[r²SCAN] additional F atom in a-Ta75Si25, average over simulation cells (remark: not checked against measurements; a learned potential made the glass): zero-point correction to the activation energy of permeation (from F2 gas) = 0.02 eV